Task: estimate the DFT (PBEsol) result for Ta substituting for Zr in MgZrPtAg (F-43m) (1 in 8).
Answer: substitution energy 1.3 eV

Q: What does DFT (r2SCAN) give for a (100)-oriented In1 Pd1 Zr6 surface (I4/mmm) (4.4 Å thick film)?
A: The theoretical VBM–CBM gap is 0.0 eV.

Q: What does DFT (PBEsol) give for a (11-20)-oriented Ga1 In1 N2 Sc4 surface (P-6m2) (8.0 Å thick film)?
A: The electronic DOS in a window of about ±0.2 eV centered on the Fermi energy is 0.668 states/eV per atom.

Q: What does LDA+U give for a (11-20)-oriented Ba1 Mn1 O6 W1 surface (P312) (5.1 Å thick film)?
A: The VBM depth below vacuum is 6.6 eV.

Q: What does MGGAC give for a (110)-oriented film of Mg1 Mn1 Pt1 Rh1 (thickness ≈ 9 Å)?
A: The magnetic moment is 1.2 μ_B/atom.

Task: estimate the r²SCAN+rVV10 result for a neutral Ga vacancy in Nb4NiGa (P4/mcc) (24-atom cell, from the pure elements).
Answer: defect formation enthalpy ΔH_f 3.4 eV

Task: estimate the DFT (LDA) result for a (001)-oriented Al1 Pd2 surface (Pnma) (3.9 Å thick film) (remark: doubtful: it includes the strain energy of another functional's geometry).
Answer: surface formation energy 2.1 J/m^2

Q: What does MACE-MPA-0 (machine-learned potential) give for the neutral point defect N_i in Ca3 La1 Sn12 (P4/mmm) (32-atom cell, μ_i = μ_i(pure element))?
A: The defect formation enthalpy ΔH_f is 0.8 eV.

Q: What does rMS-RPBEl give for a (100)-oriented Co1 Cu1 La1 P2 surface (I-4m2) (7.9 Å thick film)?
A: The work function Φ is 3.7 eV.

Q: What does DFT (PBEsol) give for C substituting for B in Ba2AgB2O6 (C2/m) (1 in 6) (remark: doubtful: the average over energy may be far from the value at the Fermi level itself, and can even change the other way)?
A: The electronic DOS in a window of about ±0.4 eV centered on the Fermi energy is 0.119 states/eV per atom.

Task: estimate the PET-OMAD-S (machine-learned potential) result for the neutral point defect V_La (site 1 of 3) in La5 Pt2 Sn1 (Fmmm) (32-atom cell, μ_i = μ_i(pure element)).
Answer: defect formation enthalpy ΔH_f 1.0 eV

Task: estimate the hybrid DFT (HSE06) result for Bi4 Rh1 Zn1 (P4/mmm) (remark: doubtful).
Answer: electronic DOS in a window of about ±0.4 eV centered on the Fermi energy 0.330 states/eV per atom

Task: estimate the DFT (PBEsol) result for Te substituting for Br (next to 1 Fe) in Cs3FeBr5 (I4/mcm) (1 in 20).
Answer: total spin magnetic moment of the cell 17 Bohr magnetons and largest atomic spin magnetic moment 3.455 Bohr magnetons

Q: What does vdW-DF-cx give for the point defect Ag_Pt in Pd1 Pt1 Sn1 (P-62m) (1/9 substitution)?
A: The electronic DOS in a window of about ±0.4 eV centered on the Fermi energy is 0.251 states/eV per atom.

Task: estimate the MS1 result for the point defect Sn_Al in Al2 Co2 Ti1 (I4/mmm) (1/10 substitution) (remark: doubtful: it includes the strain energy of another functional's geometry).
Answer: substitution energy 0.5 eV

Task: estimate the hybrid DFT (HSE06) result for the point defect Se_Ni (site 2 of 3) in Ba6 Ni5 O15 (R32) (1/5 substitution) (remark: doubtful: it includes the strain energy of another functional's geometry).
Answer: substitution energy -0.8 eV

Q: What does DFT (r2SCAN) give for As1 Cd4 Hg2 Mg2 Te7 (P1) (dopants far apart)?
A: The pair binding energy (negative = bound) is -0.049 eV.

Task: estimate the DFT (r2SCAN) result for the neutral point defect V_Se (site 3 of 3) in Sc6 Se5 Sn1 (C2/m) (36-atom cell, μ_i = μ_i(pure element)).
Answer: defect formation enthalpy ΔH_f 4.2 eV

Q: What does hybrid DFT (HSE06) give for the (110) surface of Mg2AuAg (Fm-3m) (4.6 Å film) (remark: doubtful)?
A: The electronic DOS in a window of about ±0.2 eV centered on the Fermi energy is 0.461 states/eV per atom.

Q: What does DFT (r2SCAN) give for Al1 As4 Ga1 Mg1 Sn1 (I-4)?
A: The transverse sound velocity v_t of the polycrystalline aggregate is 2.740 km/s and the Debye temperature from elastic constants is 310.3 K.

Task: estimate the DFT (LDA) result for a nanosheet of In1 Se3 Y1 (P3m1) (2-layer-thick film) (remark: doubtful).
Answer: work function Φ 6.9 eV

Task: estimate the DFT (r2SCAN) result for Al substituting for Fe (site 1 of 2) in alpha-FeMoO4 (C2/m) (1 in 4).
Answer: electronic DOS in a window of about ±0.4 eV centered on the Fermi energy 0.243 states/eV per atom, degree of spin polarisation around E_F -96.75 %, total spin magnetic moment of the cell 11 Bohr magnetons and largest atomic spin magnetic moment 3.540 Bohr magnetons

Q: What does DFT (r2SCAN) give for the point defect Sn_Al in Al1 Fe1 Mn1 V1 (F-43m) (1/8 substitution) (remark: doubtful)?
A: The electronic DOS in a window of about ±0.4 eV centered on the Fermi energy is 0.589 states/eV per atom and the total spin magnetic moment of the cell is 7 Bohr magnetons.

Q: What does DFT (PBEsol) give for the neutral point defect Vac_W in Si6 Ti1 V1 W1 (P2) (36-atom supercell)?
A: The electronic DOS in a window of about ±0.4 eV centered on the Fermi energy is 0.361 states/eV per atom.